First-principles data

According to MACE-MPA-0+D3(BJ) (machine-learned potential), HfPtS4 (hafnium platinum sulfide) (space group P2/m) (+2% strain applied along the [100] axis) has a mean atomic volume of 20 Å^3/atom.
According to PBE0, Ge3Hf3N8 (space group P-6) has a calculated smallest valence-to-conduction band gap at the same k-point of 3.410 eV.
At the MACE-MPA-0 (machine-learned potential) level, MgCdZn2O4 (magnesium cadmium zinc oxide) (space group Pm) shows a bulk modulus K of 108 GPa.
At the PET-OMat-S+D3(BJ) (machine-learned potential) level, Bi3Sb5 (bismuth antimonide) (space group R3m) shows a heat of formation of 0.0 eV per atom.
At the DFT-PBE level, Co2Ni3Si10 (cobalt nickel silicide) (space group C2/m) (+2% (001) biaxial strain) shows a mean atomic volume of 13 Å^3/atom.
According to DFT (LDA), ordered Sn0.5Si0.5O2 (space group I4_1md) has a mean atomic volume of 10 Å^3/atom.
At the PBE+D3(BJ) level, W3S5Se (space group Cm) shows a minimum distance from S to its nearest neighbors of 2.405 Å and a longest S–X distance (X = first-shell neighbor) of 2.412 Å.
According to DFT-HSE06, ordered Sn0.5Ge0.5Te (space group P4/mmm) has a calculated E_gap of 0.0 eV.